SiGeO4 (P1, #1), biaxial ε_∥ = -0.5%, (100) plane; r²SCAN; lattice constant a 4.899 angstrom; b 7.355 angstrom; lattice constant c 7.396 angstrom; crystallographic density D_x 3.541 g/cm3; mean nearest-neighbor separation 1.651 angstrom; minimum first-shell distance around Ge 1.728 angstrom
Sc2InAlN4 (R-3m, #166); r²SCAN; atomic volume 11 Å³/atom